Simulation summary

We ran DFT-PBEsol on neutral Au$_\text{i}$ in AuInO$_2$ (R$\bar{3}$m) (28-atom supercell) and found that its electronic DOS in a window of about ±0.4 eV centered on the Fermi energy is 0.085 states/eV per atom.